Computed values

Formula & Case & Theory & Result \\
\hline
product-complex minimum on the gas-phase potential energy surface for the protolysis Hf(CH$_3$O)$_4$ + HI → Hf(CH$_3$O)$_3$I + CH$_3$OH & singlet & ωB97X-D3(BJ) & scissile Hf–O bond distance 2.32 angstrom; Mayer bond order of the reaction's scissile Hf–O bond 0.31; scissile H–I bond distance 2.86 angstrom; Mayer bond order of the reaction's scissile H–I bond 0.03; d(Hf–I) for the bond formed by the reaction 2.80 angstrom; Hf-I Mayer bond order (bond formed by the reaction) 0.78 \\
TS2 of the H$_2$O$_2$-mediated Hf-O bond cleavage in water for the HfO$_2$ model cluster Hf(OH)F$_2$-OHf(OH)$_3$, with no O-O cleavage in H$_2$O$_2$ & 3 further explicit waters, etchant at 1 mol/L, a path on which the metal first binds the new group; at this point: H transfer & B3LYP-D4/C-PCM & distance between the central Hf and the leaving O 2.201 angstrom; magnitude of the imaginary vibrational frequency 513 cm^-1 \\
second transition state in the aqueous cleavage of the Hf-O bond of Hf(OH)3-OZr(OH)3 (a cluster model of doped or mixed HfO2) by HF2⁻ & 3 further explicit waters, etchant at 1 mol/L, a path on which the metal first binds the new group; at this point: Hf-F forms & B3LYP-D4/C-PCM & distance between the central Hf and the leaving O 2.183 angstrom; magnitude of the imaginary vibrational frequency 106 cm^-1; internuclear distance of the nascent Hf–F bond 2.843 angstrom; ∠(incoming group···central atom–leaving group) 59 deg \\
the second transition state in the aqueous cleavage of the Hf-O bond of Hf(OH)3-OY(OH)2(H2O) (a cluster model of doped or mixed HfO2) by H3PO4 & 3 further explicit waters, etchant at 1 mol/L, a path on which the metal first binds the new group; at this point: H transfer & B3LYP-D4/C-PCM & distance between the central Hf and the leaving O 2.311 angstrom; magnitude of the imaginary vibrational frequency 751 cm^-1 \\
third transition state in the aqueous cleavage of the Hf-O bond of Hf(OH)3-OSi(OH)3 (a cluster model of a silicate of Hf) by HCl & 3 further explicit waters, etchant at 1 mol/L, its parts already together, a path on which the metal first binds the new group; at this point: Hf-O breaks & B3LYP-D4/C-PCM & distance between the central Hf and the leaving O 2.808 angstrom; magnitude of the imaginary vibrational frequency 58 cm^-1 \\
transition state in the aqueous cleavage of the Hf-O bond of Hf(OH)3-OTi(OH)3 (a cluster model of doped or mixed HfO2) by acid hydrolysis with H3O⁺ & 3 further explicit waters, etchant at 1 mol/L, hydrolysis; at this point: Hf-O breaks & B3LYP-D4/C-PCM & distance between the central Hf and the leaving O 2.863 angstrom \\